Simulation summary

We ran r2SCAN on the point defect Zn_{Ca} in calcium tellurate in #60 (sublattice concentration 1/8) and found that its lattice parameter along the a axis is 5.157 Å, its b-axis length is 12.59 Å, its lattice constant c is 5.003 Å, its average bond length at the dopant site (6 nearest neighbors) is 2.244 Å and its relative change in mean atomic volume is -2.270 %.
When ordered Sr0.75Ca0.25Al2 in #160 is calculated with SCAN+rVV10, the DOS within ~0.4 eV of E_F is 0.516 states/eV per atom.
When Ca4FeNi2C5 in #12 is calculated with HSE06 (remark: not the ground state; doubtful: the cell isn't fully relaxed), the volume is 16 Å³/atom.
We ran PBEsol on GaSO3H in P-1 and found that its volume is 13 Å³/atom.
We ran MS0 on the TiWO3(001) surface in #12 (13.3-Å-thick slab) (remark: doubtful: it includes the strain energy of another functional's geometry) and found that its surface formation energy is 1.0 J m⁻².
When YMn2Si in #160 is calculated with MACE-MPA-0 (machine-learned potential) (remark: without LO-TO splitting), the top zone-centre optical mode is 338 1/cm.
We ran PBEsol on the NiSiP2(11-20) surface in #156 (3.4-Å-thick slab) and found that its DOS within ~0.2 eV of E_F is 0.657 states/eV per atom.
When the (11-20) surface of SrLaAg2Ge2 in P-3m1 (6.8 Å film) is calculated with r2SCAN, the surface formation energy is 1.1 J m⁻².
We ran PBEsol on the point defect V_{O}[0] (next to 2 Ti) in Sr3NbTi2O9 in #164 (30-atom supercell, referenced to the pure elements) and found that its energy of formation is 6.1 eV.
When the YAu2Ga2(100) surface in #139 (7.9-Å-thick slab) is calculated with HSE06, the workfunction is 4.2 eV.
When CdZn2S2Te in #156 is calculated with r2SCAN+D3(BJ), the CBM effective mass is 0.16 m0.
We ran PBEsol+D3 on the point defect V_{O}[0] in Ba4Bi2O in #11 (28-atom supercell) and found that its computed HOMO-LUMO gap is 0.111 eV.
We ran HSE06+D3(BJ) on the point defect H_{i}[0] in WSTe in #187 (24-atom supercell) (remark: doubtful) and found that its computed largest energy gap near the Fermi level is 0.630 eV, its net μ_spin per cell is 0.500 μ_B and its largest single-site spin moment (m_max) is 0.110 μ_B.
When the point defect He_{i}[0] in ordered Sr0.75Ca0.25O in #221 (32-atom supercell) is calculated with HSE06, the computed largest energy gap near the Fermi level is 4.901 eV and the computed HOMO-LUMO gap is 4.901 eV.
We ran r2SCAN on Sc substituting for La in CaLaFe2O6 in Pmn21 (1 in 4) and found that its lattice parameter along the a axis is 7.627 Å, its b-axis length is 5.462 Å, its lattice constant c is 5.370 Å, its average bond length at the dopant site (12 nearest neighbors) is 2.585 Å and its relative change in mean atomic volume is -1.543 %.
We ran HSE06 on the Mg2Cr2O7(110) surface in #12 (9.9-Å-thick slab) and found that its largest single-site spin moment (m_max) is 1.908 μ_B.
We ran AM05 on the point defect Si_{Al} (site 1 of 2) in aluminium titanate in #36 (sublattice concentration 1/12) and found that its computed largest energy gap near the Fermi level is 3.318 eV and its computed HOMO-LUMO gap is 0.000 eV.
We ran optB88-vdW on Sn3S4Te2 in #12 and found that its volume is 28 Å³/atom.
When a sheet of MoReS3Te in Pm (3 layers) is calculated with r2SCAN, the computed E_g is 0.0 eV.
When Ba2GeTe4 in #11 is calculated with r2SCAN, the volume is 39 Å³/atom.
We ran PET-MAD-S 1.6 (machine-learned potential) on ordered AlAs0.6Sb0.4 in #44 and found that its Hill-averaged shear modulus G_H is 34.58 GPa, its E_VRH is 86.93 GPa, its Poisson's ratio (Voigt–Reuss–Hill average) is 0.257, its empirically estimated Vickers hardness is 5.221 GPa, its polycrystalline longitudinal sound velocity is 5.180 km s⁻¹ and its speed of sound (shear waves, polycrystal) is 2.962 km s⁻¹.
We ran MACE-MPA-0 (machine-learned potential) on Ba2IrRh3Ga10 in #8 and found that its volume is 20 Å³/atom.
When the point defect Cu_{Cr} in Mo7Cr in #166 (sublattice concentration 1/4) is calculated with HSE06, the DOS within ~0.4 eV of E_F is 0.472 states/eV per atom.
When Tl2ZrS3 in #11 is calculated with r2SCAN, the computed largest energy gap near the Fermi level is 1.043 eV and the computed HOMO-LUMO gap is 1.043 eV.